DFT results

crystal  space group  functional  remark  speed of sound (shear waves, polycrystal) [km s⁻¹]  Debye temperature from elastic constants [K]
Zn2CdHg3Te6  Cm  MACE-MPA-0 (machine-learned potential)  -  1.517  155.6
Hf5TiMo2N4  C2, #5  PET-OMAD-S (machine-learned potential)  -  2.812  388.1
Hf2SnSiO8  I-4m2, #119  MACE-MPA-0 (machine-learned potential)  -  2.717  395.8
Lu4SO5  C2, #5  MACE-MPA-0+D3(BJ) (machine-learned potential)  -  2.307  314.0
Ti2TaNi2PdGe3  Amm2, #38  PET-OMat-S (machine-learned potential)  -  2.748  373.4
SnGeSi2O8  P1, #1  SevenNet-0 (machine-learned potential)  -  2.798  354.6
Ti4PdPt3SnSi3  R3m, #160  PET-OMAD-S (machine-learned potential)  -  2.715  350.4
NdMn6Si5Ge  P6mm, #183  MACE-MPA-0 (machine-learned potential)  -  3.428  471.3
Mg3CuAg4  C222  PET-OMAD-S (machine-learned potential)  -  1.995  261.5
MgCdAl2In2S8  Imm2, #44  PET-OMAD-S (machine-learned potential)  -  2.623  319.3
TaNbW2S5O3  Cm, #8  PET-MAD-S 1.6 (machine-learned potential)  -  3.082  407.8
Cd2Al3InO8  R-3m  MACE-MPA-0 (machine-learned potential)  -  3.402  500.2
InGa2Al3As3P3  P1, #1  GFN1-xTB (tight binding)  -  2.594  305.5
HfZr3N4  Pm-3m, #221  PET-OMAD-S (machine-learned potential)  -  3.953  576.8
FeAg3  Pm-3m, #221  MACE-MPA-0 (machine-learned potential)  not the ground state  1.809  236.7
Cd2SeS  P-4m2, #115  PBE+D4  -  1.695  189.2
YScGeSiO7  P1, #1  DFT-PBEsol  -  3.564  511.5
Li3AlGa2O6  C2/m  revPBE  -  4.136  654.8
Mg8SiGe3  Pm-3m, #221  DFT (LDA)  -  4.083  485.0
CsK3Br4  Im-3m  SevenNet-l3i5 (machine-learned potential)  -  1.424  143.5
Al8PAs7  Cm, #8  GFN1-xTB (tight binding)  -  2.786  333.2
TaNbN2  Pc, #7  PET-OMAD-S (machine-learned potential)  -  4.063  609.3
SiGeS2Se2  P1, #1  PET-OMAD-S+D3(BJ) (machine-learned potential)  -  2.113  247.1
MgZn4S2O3  Cm, #8  DFT-PBEsol  -  2.787  382.9
Pt3PdBi3Sb5  P1, #1  MACE-MPA-0 (machine-learned potential)  -  1.784  204.4
Tl2Ga2Te3Se  Fmm2, #42  DFT-PBEsol  -  1.464  158.7
Al4N3F3  C2, #5  DFT-PBEsol  -  5.171  801.0
Mg2InGa3O8  R-3m, #166  SevenNet-l3i5 (machine-learned potential)  -  3.557  526.1
Al2PAs  R3m  DFT-PBEsol  -  3.720  442.0
CaCuPt4  Cmmm, #65  PET-OMAD-S (machine-learned potential)  -  2.180  282.2
YLuO3  R3c, #161  DFT-PBEsol  -  3.029  420.1
Mg2SiGeN4  Pc, #7  PET-MAD-S 1.6 (machine-learned potential)  -  5.155  761.8